crystal, space group, system, expt., functional, remark, result
orthorhombic CrSi2 (chromium disilicide), "Fddd, No. 70", +3% biaxial strain in the (001) plane, -, AM05, -, lowest optical-branch frequency at the BZ center (negative for an imaginary mode) 169.1 cm-1
trigonal ScIn2N3, "P-3m1, No. 164", -1% biaxial strain in the (0001) plane, -, r²SCAN, without LO-TO splitting, maximum zone-center phonon frequency (no LO-TO splitting) 615 cm-1
monoclinic Ba3SrC8, "C2, No. 5", -, -, r²SCAN, -, calculated bandgap 2.51 eV
monoclinic WTiN, "P2/m, No. 10", on the lattice of WMoN, -, r²SCAN, -, "DOS within ~0.2 eV of E_F 0.589 states/eV per atom; direction-averaged Drude plasma frequency 3.775 eV; product of resistivity and electron mean free path, averaged over directions 12.34 10⁻¹⁶ Ω m²"
monoclinic LiH2I, "P21/m, No. 11", -, -, rVV10, -, CBM effective mass 0.57 m_e
Hf5Si, R32, on the lattice of Ti5Si, -, PET-OMat-S (machine-learned potential), -, lowest optical-branch frequency at the BZ center (negative for an imaginary mode) 82.56 cm-1
monoclinic Ta5Au, "C2/m, No. 12", -, -, r²SCAN, -, lowest optical-branch frequency at the BZ center (negative for an imaginary mode) 95.89 cm-1
hexagonal LaCuTe, "P-6m2, No. 187", -, -, HSE12, -, lowest optical-branch frequency at the BZ center (negative for an imaginary mode) -62.85 cm-1
trigonal Hf3Si5C8, "P3m1, No. 156", -, -, GGA-PBEsol, -, lowest optical-branch frequency at the BZ center (negative for an imaginary mode) -25.55 cm-1
trigonal NiAuAl2, "P3m1, No. 156", -, -, GGA-PBEsol, -, E_form -0.15 eV atom⁻¹
rhombohedral NiSnO3 (nickel stannate), "R-3, No. 148", -, -, HSE06, -, calculated bandgap 3.37 eV
rhombohedral MgY2HfO6, "R-3, No. 148", -, -, PET-OMAD-S+D3(BJ) (machine-learned potential), -, volume per atom 12.1 A^3/atom
CuNi2Si, I4/mcm, on the lattice of PtNi2Si, -, r²SCAN, -, DOS within ~0.4 eV of E_F 0.549 states/eV per atom
3R-molybdenum diselenide, -, -, MoSe2 (P63/mmc): cohesive energy 4.55 eV per atom (heats of formation), AFQMC, -, atomization energy per atom 4.859 eV atom⁻¹
tetragonal SrMg2PtIn, "I4mm, No. 107", -, -, GGA-PBEsol, -, ρ(300 K) 14.7 μΩ·cm
orthorhombic K5H4Br, "Immm, No. 71", -, -, PBEsol+D3, -, "calculated direct gap E_g,dir 3.480 eV"
tetragonal Ge13C, "I-4m2, No. 119", -, -, GGA-PBEsol, -, DOS within ~0.4 eV of E_F 0.107 states/eV per atom
rhombohedral K4ZnBiSb, "R3m, No. 160", -, -, LDA, -, volume per atom 39.7 A^3/atom
marcasite-type RuSb2, Pnnm, -, -, r²SCAN, -, lowest optical-branch frequency at the BZ center (negative for an imaginary mode) 93.52 cm-1
rhombohedral Ca2BiSbO6, "R-3, No. 148", -, -, HSE06, -, volume per atom 14.0 A^3/atom
rhombohedral Ca3W2O9, "R-3m, No. 166", -, -, GGA-PBEsol, -, elastic stiffness constant C33 200.5 GPa; elastic stiffness constant C44 10.73 GPa; VRH Poisson's ratio 0.372
hexagonal Ca3SeC3, "P-6m2, No. 187", -0.75% uniaxial strain along [0001], -, mBJ, -, calculated bandgap 1.99 eV
Mg2ZnO3, Immm, -, -, MACE-MPA-0 (machine-learned potential), -, volume per atom 9.8 A^3/atom
orthorhombic MgHgTe2, "Pmn21, No. 31", at 1 GPa, -, r²SCAN, -, unit-cell parameter a 4.590 angstrom; b 9.112 angstrom; lattice constant c 6.459 angstrom; density 5.901 g/cm^3; mean distance to the closest neighbouring atom 2.785 angstrom